DFT results

r²SCAN predicts that LaVN3 in P1 has a ρ_calc of 5.98 g/cm³, an energy relative to the most stable decomposition products of 52 meV atom⁻¹ and a cohesive energy (E_coh) of 5.85 eV atom⁻¹.

r2SCAN+rVV10 gives K3Na5Ti4O12 in P1 a ρ_calc of 3.08 g/cm³, an energy relative to the most stable decomposition products of 20 meV atom⁻¹ and a cohesive energy (E_coh) of 5.29 eV atom⁻¹.

r²SCAN predicts that Tb4Si3O12 in I-43d has a ρ_calc of 6.09 g/cm³.

As measured, KBrO3 (R3m) has a density of 3270 kg/m³ (291 K). r²SCAN predicts that KBrO3 in R3m has a ρ_calc of 3.27 g/cm³ and an energy relative to the most stable decomposition products of 195 meV atom⁻¹.